crystal	symmetry	system	functional	work function [eV]
Ti₄FeZn intermetallic	No. 123	(110)-oriented surface, 4.2 Å film	LDA	3.6